Simulation summary

At the HSE06 level, interstitial Ag in Mg3CdTe4 in P-43m (an ordered alloy) (remark: a lower state may be missing; this method missed its lab check) shows a max. stable charge state q of 1 e.
According to DD-RSH-CAM, the Cl interstitial (Cl_i) in ordered Ga0.5Al0.5Sb in P-4m2, #115 (atomically ordered alloy) (remark: a lower state may be missing; this method missed its lab check) has a max. stable charge state q of 1 e and a q_min (lowest stable charge state) of -1 e.
At the r2SCAN with HSE06 band edges level, Co on Al's site in rhombohedral LaAlO3 in R-3c (remark: a further charge may be stable; this method missed its lab check) shows a max. stable charge state q of 2 e and a q_min (lowest stable charge state) of -2 e.
At the DD-RSH-CAM level, an Al-for-Zn substitution (Al_Zn) in cubic ZnS (remark: this method missed its lab check) shows a max. stable charge state q of 1 e and a q_min (lowest stable charge state) of 0.00 e.
At the HSE06 level, Sn on Al's site in Ga7AlAs8 in F-43m (an ordered alloy) (remark: this method missed its lab check) shows a max. stable charge state q of 1 e and a q_min (lowest stable charge state) of 0.00 e.
According to DD-RSH-CAM, an As-for-Se substitution (As_Se) in B1 PbSe (remark: this method missed its lab check) has a max. stable charge state q of 0.00 e and a q_min (lowest stable charge state) of -1 e.
According to r2SCAN with HSE06 band edges, a bismuth-for-aluminum substitution in Al7BN8 in Cm (atomically ordered alloy, substitution at the 4b Wyckoff site, 4 neighbouring N atoms, average site–N distance 1.88 Å) has a max. stable charge state q of 2 e.
According to DD-RSH-CAM, an Ir-for-Ga substitution (Ir_Ga) in ordered Ga0.25Al0.75P in P-43m, #215 (atomically ordered alloy) has a max. stable charge state q of 2 e and a q_min (lowest stable charge state) of -1 e.
At the r2SCAN with HSE06 band edges level, a B-for-Mg substitution (B_Mg) in ordered Mg0.5Zn0.5O in Pmc21, #26 (atomically ordered alloy) (remark: a further charge may be stable; this method missed its lab check) shows a max. stable charge state q of 1 e and a q_min (lowest stable charge state) of 0.00 e.
According to r2SCAN with HSE06 band edges, interstitial N in cubic Sc2O3 in Ia-3 (remark: a lower state may be missing; a further charge may be stable) has a max. stable charge state q of 3 e.
At the HSE06 level, the Au interstitial (Au_i) in 2H-MoS2 (remark: a lower state may be missing; this method missed its lab check) shows a max. stable charge state q of 1 e.
At the DD-RSH-CAM level, a Hf-for-Zn substitution (Hf_Zn) in ordered Mg0.25Zn0.75Se in P-43m, #215 (atomically ordered alloy) shows a max. stable charge state q of 2 e and a q_min (lowest stable charge state) of 0.00 e.
According to HSE06, an Ag-for-Zn substitution (Ag_Zn) in ordered ZnSe0.25S0.75 in P-43m, #215 (atomically ordered alloy) (remark: a further charge may be stable) has a max. stable charge state q of 0.00 e and a q_min (lowest stable charge state) of -1 e.